[r2SCAN] monoclinic HfO2 (space group P21/c), N on O's site next to Ta on Hf's site, charge 0, on the O site with 4 Hf at 2.14 to 2.25 Å (remark: such values missed their lab check): initial-state ΔEB(O 1s) w.r.t. perfect crystal (avg. of 2 atoms at r = 2.2 Å from defect center, lower-valued of 2 site types at this r) = 0.10 eV, initial-state O 1s core-level shift (CLS, binding-energy scale) from pristine bulk for one atom in the shell 2.2 Å from the defect center, higher in value of the shell's 2 site classes = 0.31 eV, initial-state O 1s core-level shift ΔEB with respect to the perfect crystal for the atom at 2.6 Å from the defect centre = 0.40 eV, initial-state O 1s core-level shift ΔEB with respect to the perfect crystal for the atom at 2.7 Å from the defect centre = 0.22 eV, initial-state O 1s core-level shift ΔEB with respect to the perfect crystal for the atom at 3.1 Å from the defect centre = 0.06 eV, initial-state O 1s core-level shift ΔEB with respect to the perfect crystal for the atom at 3.2 Å from the defect centre = -0.02 eV
[r2SCAN] monoclinic zirconium oxide (space group P2₁/c, #14), Nb-for-Zr substitution adjacent to a native O interstitial (Nb_{Zr}–Oᵢ), defect charge of -1 (remark: such values missed their lab check): initial-state O 1s core-level shift ΔEB with respect to the perfect crystal for the atom at 1.0 Å from the defect centre = -0.50 eV, initial-state O 1s core-level shift ΔEB with respect to the perfect crystal for the atom at 1.9 Å from the defect centre = -0.05 eV, initial-state O 1s core-level shift ΔEB with respect to the perfect crystal for the atom at 2.0 Å from the defect centre = -0.02 eV, initial-state O 1s core-level shift ΔEB with respect to the perfect crystal for the atom at 2.1 Å from the defect centre = -0.22 eV, initial-state O 1s core-level shift ΔEB with respect to the perfect crystal for the atom at 2.4 Å from the defect centre = 0.00 eV, initial-state O 1s core-level shift ΔEB with respect to the perfect crystal for the atom at 2.5 Å from the defect centre = 0.26 eV
[r2SCAN] quartz-type germanium oxide, Si-for-Ge substitution adjacent to a Si-for-Ge substitution (Si_{Ge}–Si_{Ge}), defect charge of 0 (remark: such values missed their lab check): initial-state O 1s core-level shift ΔEB with respect to the perfect crystal for the atom at 0.6 Å from the defect centre = -0.46 eV, initial-state O 1s core-level shift ΔEB with respect to the perfect crystal for the atom at 2.1 Å from the defect centre = -0.31 eV, initial-state O 1s core-level shift ΔEB with respect to the perfect crystal for the atom at 2.3 Å from the defect centre = -0.29 eV, initial-state O 1s core-level shift ΔEB with respect to the perfect crystal for the atom at 2.6 Å from the defect centre = -0.25 eV, initial-state O 1s core-level shift ΔEB with respect to the perfect crystal for the atom at 2.7 Å from the defect centre = -0.28 eV, initial-state contribution to the O 1s XPS binding-energy shift from the pristine crystal, averaged over 2 atoms 2.8 Å from the defect centre = -0.26 eV